Computed values

Crystal, System, Theory, Remark, Result
bare Nb(110), "ordered monolayer of the phosphonic acid C4H11O3P (R-PO(OH)2 → RPO3H* + ½ H2, R = butyl), 5.21 molecules per nm², 2 per cell", optB88-vdW on rev-vdW-DF2 geometries, this kind of calculation missed its lab check; such changes were mostly too negative; noisy by about 0.05 eV, coating-induced work function change -2.50 eV
surface reaction SiH4(ads) + F(ads) → SiH3(ads) + HF(ads) on Ir(211) bearing 12.8 preadsorbed F per nm², surface cell area 1.09 nm², harmonic transition-state theory on optB88-vdW//rev-vdW-DF2, "the same calculation in rev-vdW-DF2 missed its lab check on clean surfaces' barriers; the layer rearranges into a higher form than its reference, and a lower one may exist; a pose with a barely broken bond is lower; an adsorbed state may be short-lived; it may split as it lands", "common logarithm of the rate constant of the forward reaction in s⁻¹ per site, at 200 °C and unit coverages 6.4; common logarithm of the rate constant of the forward reaction in s⁻¹ per site, at 300 °C and unit coverages 7.6; common logarithm of the rate constant of the forward reaction in s⁻¹ per site, at 400 °C and unit coverages 8.4"
reaction HI* + O* → OH* + I* on Al/Cu-terminated η2-CuAl(001) (axes b < c < a), -, RPBE//rev-vdW-DF2, not checked against measurements, reaction energy for separately adsorbed reactants and products -1.69 eV
amorphous ternary oxide containing gallium and zinc in a mole ratio of 5 to 1, "Ga atom (with a share of the trapped electrons; neighbours O at 1.90, 1.96 and 1.99 Å; nearest metal Zn at 2.60 Å; 1.54 Å from the defect) at an O vacancy (charge 0; the missing O was bonded to 1 Ga and 2 Zn; nearest metals Ga at 1.5 Å, Zn at 1.6 Å, Zn at 2.5 Å, Ga at 3.2 Å and Ga at 3.5 Å)", DFT (r2SCAN), not checked against measurements; a learned potential made the glass; with the core hole its sign may differ, "ΔEB(Ga 1s, initial state) with respect to the pristine-film Ga average -0.19 eV; Ga 1s binding energy shift in the initial-state approximation, relative to the same atom without the defect 0.02 eV"